Computed values

tetragonal Mg2Sc2Cd3Zn (P-4m2) | rev-vdW-DF2 | formation energy per atom -0.3 eV/atom
Ir4P4Te3S (R3), +3% biaxial strain in the (0001) plane, other dimensions held | hybrid DFT (HSE06) | average distance from each atom to its closest neighbor 2.409 Å | shortest Ir–neighbor distance in the first coordination shell 2.405 Å | first-shell Ir bond distance (max.) 2.641 Å